{"compound": "LaInO3/LaScO3 on LaScO3(001)", "method": "a dielectric-dependent hybrid + spin-orbit coupling", "remark": "this method failed a lab check: barrier for electrons", "conduction band offset Ec(LaScO3) − Ec(LaInO3) [eV]": 1.093}
{"compound": "film of Hf2Au on germanium(110)", "method": "r2SCAN with HSE06 band edges", "remark": "this method failed its lab check", "Schottky barrier Φn [eV]": 0.47, "Schottky barrier Φp [eV]": 0.19}
{"compound": "rubidium oxide (111) with a RuAl2(001) overlayer", "method": "r2SCAN+rVV10 with HSE06 band edges", "valence band offset Ev(RuAl2) − Ev(Rb2O) [eV]": 0.95, "conduction band offset Ec(RuAl2) − Ec(Rb2O) [eV]": -1.20}
{"compound": "zinc germanium phosphide (100) with a Ga2AsP(001) [zincblende (100)] overlayer, fit 4", "method": "r2SCAN+rVV10", "remark": "not checked against measurements", "valence band offset Ev(Ga2AsP) − Ev(ZnGeP2) [eV]": 0.13, "conduction band offset Ec(Ga2AsP) − Ec(ZnGeP2) [eV]": 0.12}
{"compound": "La0.5Y0.5ScO3–potassium tantalate heterointerface, strained to KTaO3 (001)", "method": "a dielectric-dependent hybrid + spin-orbit coupling", "valence band offset Ev(La0.5Y0.5ScO3) − Ev(KTaO3) [eV]": 0.039, "computed Eg(La0.5Y0.5ScO3) [eV]": 6.321, "computed Eg(KTaO3) [eV]": 3.775}
{"compound": "lead selenide (100) with a platinum(II) sulfide (101) overlayer", "method": "r2SCAN+rVV10 with HSE06 band edges", "valence band offset Ev(PtS) − Ev(PbSe) [eV]": -0.60}
{"compound": "crystalline TaWC2 on amorphous HfO2 with 2 O/nm² between them", "method": "r²SCAN", "remark": "a learned potential made the glass; this method failed its lab check", "effective gate work function φm,eff [eV]": 4.877}
{"compound": "film of chromium on gallium nitride (10-10)", "method": "r²SCAN", "specific interfacial energy [J/m²]": 2.47}
{"compound": "HfIr3(111)/tantalum disilicide (0001) interface", "method": "r2SCAN+rVV10", "W_sep [J/m²]": 5.41, "shortest interatomic distance across the interface [Å]": 2.43, "contact potential difference V_CPD [eV]": 0.70}
{"compound": "largely disordered Cd3Ti gate on hafnium silicate, with 4.5 O/nm² at the interface", "method": "r²SCAN", "remark": "a learned potential made the glass", "vacuum work function of the separated metal slab [eV]": 4.494}
{"compound": "Ni3Sc gate on hafnium oxide", "method": "r²SCAN", "remark": "a learned potential made the glass", "vacuum work function of the separated metal slab [eV]": 3.392, "W_sep (unrelaxed) [J/m²]": 3.243}
{"compound": "Pd(111) on SnO2(101) (rutile structure)", "method": "r2SCAN+rVV10", "remark": "this method failed a lab check: a work of adhesion's change between two substrates", "W_sep [J/m²]": 1.72, "min(W_sep, 2γ_metal) [J/m²]": 1.72, "contact angle (CA) [deg]": 95}
{"compound": "potassium tantalate–Sr0.5Pb0.5Hf0.75Ge0.25O3 heterointerface, strained to KTaO3 (001)", "method": "a dielectric-dependent hybrid + spin-orbit coupling", "valence band offset Ev(KTaO3) − Ev(Sr0.5Pb0.5Hf0.75Ge0.25O3) [eV]": -0.965, "computed Eg(KTaO3) [eV]": 3.775, "computed Eg(Sr0.5Pb0.5Hf0.75Ge0.25O3) [eV]": 4.164}
{"compound": "CaTa4O11(11-20) with a hexagonal molybdenum ditelluride (0001) overlayer", "method": "r2SCAN+rVV10 with HSE06 band edges", "valence band offset Ev(MoTe2) − Ev(CaTa4O11) [eV]": 2.88, "conduction band offset Ec(MoTe2) − Ec(CaTa4O11) [eV]": -0.87}
{"compound": "VNi3(001)/scandium niobate (010) interface", "method": "r2SCAN+rVV10", "shortest interatomic distance across the interface [Å]": 1.85, "interfacial dipole [eV]": 0.70}
{"compound": "ruthenium(0001) on pseudobrookite-structured tantalum(V) nitride (011)", "method": "r2SCAN+rVV10 with HSE06 band edges", "Schottky barrier Φn [eV]": 0.38}
{"compound": "chromium(100)/barium chloride (100) interface", "method": "r2SCAN+rVV10 with HSE06 band edges", "remark": "this method failed a lab check: a barrier's change between two metals on one substrate", "Schottky barrier Φn [eV]": 1.41, "Schottky barrier Φp [eV]": 4.84}
{"compound": "Pm-3n W(110) on F-43m GaAs(110)", "method": "r2SCAN+rVV10", "shortest interatomic distance across the interface [Å]": 2.49, "interfacial dipole [eV]": -0.33}
{"compound": "monolayer bismuth selenide contacted by molybdenum(100)", "method": "r2SCAN+rVV10", "remark": "the sheet didn't stay whole", "Wad (unrelaxed) [J/m²]": 5.021, "interface distance d [Å]": 1.662, "work function Φ of the contact [eV]": 3.913, "E_vac(with sheet) − E_vac(without sheet) [eV]": 1.151}
{"compound": "film of yttrium on cadmium telluride (110)", "method": "r²SCAN", "specific interfacial energy [J/m²]": -2.07}
{"compound": "titanium aluminide (101) on CrB-structured vanadium monoboride (101)", "method": "r2SCAN+rVV10", "W_sep [J/m²]": 3.81, "min(W_sep, 2γ_metal) [J/m²]": 3.81, "contact angle (CA) [deg]": 30, "interface spacing [Å]": 1.70}
{"compound": "silver niobate–calcium zirconate heterointerface, strained to CaZrO3 (001)", "method": "a dielectric-dependent hybrid + spin-orbit coupling", "remark": "this method failed a lab check: barrier for electrons", "conduction band offset Ec(CaZrO3) − Ec(AgNbO3) [eV]": 2.616}
{"compound": "Mo3Tc gate on hafnium oxide", "method": "r²SCAN", "remark": "a learned potential made the glass; this method failed a lab check: effective work function on HfO₂", "effective gate work function φm,eff [eV]": 3.889}
{"compound": "amorphous Y0.8Ta0.2O1.7 on SiGe3", "method": "r2SCAN with hybrid band edges", "remark": "a learned potential made the glass; this method failed its lab check", "conduction band offset (CBO, Y0.8Ta0.2O1.7 relative to SiGe3) [eV]": 2.164, "valence band offset (VBO, barrier for holes) [eV]": 2.856}